DFT results

With HSE06 on r2SCAN geometries, we obtain for an O atom (bonded to 2 In, 1 Ga and 1 Zn; to 2 In and 1 Zn without the defect; 3.88 Å from the defect) at an O vacancy (charge 0; the missing O was bonded to 2 In and 1 Zn; nearest metals Zn at 1.7 Å, In at 1.9 Å, In at 2.4 Å, Zn at 2.9 Å and Zn at 3.1 Å) in melt-quenched amorphous InGaZnO4 (quench rate 270 K/ps) (remark: such values missed their lab check; a learned potential made the glass) a quadrupole coupling C_Q of ¹⁷O of -2.17 MHz.